Simulation summary

Ga1 N1, substitutional Mo on the Ga site (Mo(Ga)), charge +1, spin 1, about C3v symmetry, nucleus: Ga with 4 N at 1.94 to 1.98 Å, 3.27 Å from the atom with the most spin, mean of 3 alike by HSE06 hybrid DFT (remark: the isotropic part lacks core polarization) => gallium-69 hyperfine parameter along the principal axis of weakest coupling 29.8 MHz, ⁶⁹Ga principal hyperfine coupling constant (second largest in magnitude) 30.0 MHz, ⁶⁹Ga A-tensor eigenvalue of largest magnitude 36.3 MHz
Si, defect pair of a substitutional S atom and a substitutional Ga atom (S(Si)–Ga(Si)), charge 0, spin 1/2, about C3v symmetry, nucleus: Ga with 3 Si at 2.38 Å and 1 S at 2.59 Å, part of the defect, 4.0 Å from the atom with the most spin by HSE06 hybrid DFT (remark: probably depends on the cell's size; the isotropic part lacks core polarization) => gallium-69 hyperfine parameter along the principal axis of weakest coupling 1.82 MHz, ⁶⁹Ga principal hyperfine coupling constant (second largest in magnitude) 1.82 MHz, ⁶⁹Ga A-tensor eigenvalue of largest magnitude 17.3 MHz
Ga1 P1, substitutional As on the Ga site (As(Ga)), charge -1, spin 1/2, about C3v symmetry, nucleus: Ga with 4 P at 2.35 to 2.36 Å, 6.97 Å from the atom with the most spin, mean of 3 alike by HSE06 hybrid DFT (remark: the isotropic part lacks core polarization) => gallium-69 hyperfine parameter along the principal axis of weakest coupling 26.2 MHz, ⁶⁹Ga principal hyperfine coupling constant (second largest in magnitude) 26.2 MHz, ⁶⁹Ga A-tensor eigenvalue of largest magnitude 29.5 MHz
beta-Ga2O3, defect pair of substitutional Zn on the Ga site and substitutional Ti on the Ga site (Zn(Ga)–Ti(Ga)), charge +1, spin 1/2, on the Ga site with 4 O at a mean 1.84 Å and the Ga site with 6 O at a mean 2.00 Å, about C1 symmetry, nucleus: Ga with 4 O at 1.81 to 1.91 Å, 1.91 Å from the atom with the most spin by HSE06 hybrid DFT (remark: the isotropic part lacks core polarization) => gallium-69 hyperfine parameter along the principal axis of weakest coupling -62.5 MHz, ⁶⁹Ga principal hyperfine coupling constant (second largest in magnitude) -64.0 MHz, ⁶⁹Ga A-tensor eigenvalue of largest magnitude -66.4 MHz
Hf1 O4 Zr1 [No. 7], defect pair of substitutional Ti on the Hf site and substitutional Ga on the Hf site (Ti(Hf)–Ga(Hf)), polar orthorhombic phase, Hf and Zr in alternate (001) planes, charge 0, spin 1/2, about C1 symmetry, nucleus: Ga with 4 O at 1.90 to 1.97 Å, part of the defect, 2.81 Å from the atom with the most spin by HSE06 hybrid DFT (remark: a lower, rearranged state exists; the isotropic part lacks core polarization) => gallium-69 hyperfine parameter along the principal axis of weakest coupling -8.98 MHz, ⁶⁹Ga principal hyperfine coupling constant (second largest in magnitude) -10.1 MHz, ⁶⁹Ga A-tensor eigenvalue of largest magnitude -10.2 MHz